O vacancy near the interface of SiO2 on polar GaN surfaces, 2.7 Å deep in a-SiO2 on N-face GaN (000-1), interface 2, 2 Si neighbours by TASK (remark: one site in one model; shallow levels aren't counted) -> thermodynamically stable charge state for EF at the GaN valence band maximum 2 e, lowest-energy charge state with the Fermi level at the GaN CBM 0.00 e